Calculations on 7-layer MoS2 with AbA BcB CaC AbA BcB CaC AbA stacking (anion positions in capital letters, lowest atomic plane first) with HSE06 on r2SCAN+rVV10 geometries (remark: not checked against measurements) yield a layer-resolved VBM weight (layer 6, numbered bottom to top) of 40 %, a layer-resolved VBM weight (layer 7, numbered bottom to top) of 13 %, a CBM energy at the K point referenced to the top-surface vacuum level of -4.519 eV, a projected weight of the lowest-energy conduction band state on layer 1 from the bottom of 100 %, a projected weight of the lowest-energy conduction band state on layer 2 from the bottom of 0.00 % and a projected weight of the lowest-energy conduction band state on layer 3 from the bottom of 0.00 %.

Calculations on a 7-layer stack of BN in Ab Bc Ca Ab Bc Ca Ab stacking (anion positions in capital letters, lowest atomic plane first) with r2SCAN+rVV10 (remark: not checked against measurements) yield a layer-resolved VBM weight (layer 6, numbered bottom to top) of 0.00 %, a layer-resolved VBM weight (layer 7, numbered bottom to top) of 0.00 %, an E_C(M) − E_vac,top of -1.074 eV, a projected weight of the lowest-energy conduction band state on layer 1 from the bottom of 0.00 %, a projected weight of the lowest-energy conduction band state on layer 2 from the bottom of 0.00 % and a projected weight of the lowest-energy conduction band state on layer 3 from the bottom of 2 %.

Calculations on 7-layer MoSe2 with AbA BcB CaC AbA BcB CaC AbA stacking (anion positions in capital letters, lowest atomic plane first) with r2SCAN+rVV10 (remark: not checked against measurements) yield a layer-resolved VBM weight (layer 6, numbered bottom to top) of 46 %, a layer-resolved VBM weight (layer 7, numbered bottom to top) of 17 %, a conduction band minimum at 0.56 of the way along Γ–K relative to the top vacuum level of -4.348 eV, a projected weight of the lowest-energy conduction band state on layer 1 from the bottom of 24 %, a projected weight of the lowest-energy conduction band state on layer 2 from the bottom of 39 % and a projected weight of the lowest-energy conduction band state on layer 3 from the bottom of 25 %.

Calculations on an 8-layer stack of WSe2 in AbA BcB CaC AbA BcB CaC AbA BcB stacking (sites lettered from the bottom, anions in capitals) with r2SCAN+rVV10 (remark: not checked against measurements) yield a layer-resolved VBM weight (layer 6, numbered bottom to top) of 30 %, a layer-resolved VBM weight (layer 7, numbered bottom to top) of 43 %, a layer-resolved VBM weight (layer 8, numbered bottom to top) of 15 %, a conduction band minimum at 0.56 of the way along Γ–K relative to the top vacuum level of -4.073 eV, a projected weight of the lowest-energy conduction band state on layer 1 from the bottom of 23 % and a projected weight of the lowest-energy conduction band state on layer 2 from the bottom of 37 %.

With r2SCAN+rVV10, we obtain for a 7-layer stack of H-MoTe2 in AbA BcB CaC AbA BcB CaC AbA stacking (anion positions in capital letters, lowest atomic plane first) (remark: not checked against measurements) a layer-resolved VBM weight (layer 6, numbered bottom to top) of 52 %, a layer-resolved VBM weight (layer 7, numbered bottom to top) of 22 %, a conduction band minimum at 0.60 of the way along Γ–K relative to the top vacuum level of -4.220 eV, a projected weight of the lowest-energy conduction band state on layer 1 from the bottom of 29 %, a projected weight of the lowest-energy conduction band state on layer 2 from the bottom of 40 % and a projected weight of the lowest-energy conduction band state on layer 3 from the bottom of 22 %.